HSE06 hybrid DFT run on scheelite-type barium molybdate (I41/a), W replacing Mo, 1 of 4 replaced finished: computed largest Eg near the Fermi energy = 5.787 eV, computed electronic gap between occupied and empty levels = 5.787 eV [measured: undoped BaMoO4 (scheelite, I41/a): optical gap = 4.3 eV (powder, solid-state synthesis at 900 C, crystallite size 154 nm, UV-Vis absorption)]
SevenNet-0 (machine-learned potential) run on AuGaSe2 (P42/m), P replacing Se, 1 of 16 replaced finished: substitution energy E_sub = 0.74 eV
revM11 run on VTaO4 (I41md), Hf replacing Ta, 1 of 6 replaced (remark: doubtful: the run may have ended in a false, metastable or unconverged electronic or spin state) finished: computed largest Eg near the Fermi energy = 0.999 eV, computed electronic gap between occupied and empty levels = 0.000 eV
WC run on InSn2Te4(110) surface (I-42d), 11.1-Å-thick slab (remark: doubtful: it includes the strain energy of another functional's geometry) finished: surface energy = 0.26 J/m^2
rev-vdW-DF2 run on Hf4SiP (P4/mcc), Ta replacing Hf, 1 of 16 replaced (remark: doubtful: it includes the strain energy of another functional's geometry) finished: substitution energy E_sub = 0.57 eV
r2SCAN meta-GGA run on YZn2Ga2 (P4/nmm) finished: average DOS within approximately ±0.2 eV of the Fermi level = 0.218 states/eV per atom
SevenNet-0 (machine-learned potential) run on U2CoPtSn (Pmc21) (remark: doubtful: it relaxed to a cell whose proportions differ from the given one's by over 8%) finished: VRH shear modulus G = 29.39 GPa, Young's modulus (Voigt–Reuss–Hill average) = 81.83 GPa, frequency of the highest optical mode at Γ in the computed cell = 223.5 cm⁻¹, ΔE_mix vs. P4/mbm U2Co2Sn and P4/mbm U2Pt2Sn = -2.514 meV per atom, Poisson's ratio (Hill) = 0.392, longitudinal sound speed in the polycrystalline material = 3.388 km/s
r2SCAN meta-GGA run on Y3InO (P63/mmc), Se replacing O, 1 of 6 replaced finished: average DOS within approximately ±0.4 eV of the Fermi level = 0.812 states/eV per atom
r2SCAN meta-GGA run on HfTa5C6 (P-3m1), neutral Hf on the Ta site (site 2 of 3), periodic cell with 48 atoms finished: average DOS within approximately ±0.4 eV of the Fermi level = 0.288 states/eV per atom
r2SCAN meta-GGA run on Ca3La2 (R-3m), (11-20) surface, 5.6 Å film finished: work function Φ = 2.80 eV
HSE06 hybrid DFT run on RbHgTlCl6(11-20) surface (P312), 13.6-Å-thick slab finished: conduction band minimum below the vacuum level = 4.74 eV
HSE06 hybrid DFT run on Hf5Ge3 (P63/mcm), Ni replacing Ge, 1 of 12 replaced finished: average DOS within approximately ±0.4 eV of the Fermi level = 0.395 states/eV per atom
vdW-DF-cx run on rutile-type tungsten dioxide finished: average DOS within approximately ±0.4 eV of the Fermi level = 0.314 states/eV per atom
MACE-MPA-0 (machine-learned potential) run on Co3Pt4Ni (I4/mmm) (remark: without LO-TO splitting) finished: highest optical phonon frequency at Γ = 223 cm⁻¹
BEEF-vdW run on Sr2CuNi3P4 (P-4m2), neutral Ni on the P site (site 2 of 3), periodic cell with 30 atoms finished: average DOS within approximately ±0.4 eV of the Fermi level = 0.537 states/eV per atom
HSE06 hybrid DFT run on MgScPtAu(110) surface (F-43m), 9.2-Å-thick slab finished: computed E_gap = 0.00 eV
r2SCAN meta-GGA run on Pt6PbAl (P4/mmm) finished: cell volume per atom = 16.0 Å^3/atom
HSEsol run on Ti6CuAl (P-6m2), neutral vacancy on the Ti sublattice (site 2 of 2), periodic cell with 24 atoms finished: average DOS within approximately ±0.4 eV of the Fermi level = 0.832 states/eV per atom
DFT (PBEsol) run on Zr4C2SbS(11-20) surface (P-6m2), 5.1-Å-thick slab finished: average DOS within approximately ±0.2 eV of the Fermi level = 0.497 states/eV per atom
r2SCAN meta-GGA run on Ni2AuIn (P4/mmm), neutral In on the Au site, 32-atom supercell, elemental reference states finished: defect formation energy = 0.13 eV
optPBE-vdW run on GaAl6P4As3 (Imm2), neutral As on the Al site (next to 1 As and 3 P), periodic cell with 28 atoms finished: computed largest Eg near the Fermi energy = 0.313 eV, computed electronic gap between occupied and empty levels = 0.313 eV
DFT (PBEsol) run on Ta2MnSe4 (P-1) finished: average DOS within approximately ±0.4 eV of the Fermi level = 0.394 states/eV per atom, largest local magnetic moment (spin contribution) = 3.870 μB
r2SCAN meta-GGA run on LuAuAl (P31m) finished: length of lattice vector a = 7.103 Å, unit-cell edge length c = 4.080 Å
TPSS run on Sn12GeSiO16 (P3m1), neutral vacancy on the O sublattice (site 6 of 8), 30-atom supercell, elemental reference states (remark: doubtful: it includes the strain energy of another functional's geometry) finished: defect formation energy = 3.67 eV